Calculated properties

LAK on r²SCAN geometries predicts that an O atom (bonded to 2 Ga and 1 Zn; 2.92 Å from the defect) at interstitial H (charge -1; as H on metal; nearest metals Zn at 1.6 Å, In at 2.0 Å, Zn at 2.5 Å, Zn at 2.5 Å and Ga at 3.0 Å) in glassy InGaZnO4 (remark: such values missed their lab check; a learned potential made the glass; usually not the lowest form at this charge) has a quadrupole coupling C_Q of ¹⁷O of 4.99 MHz.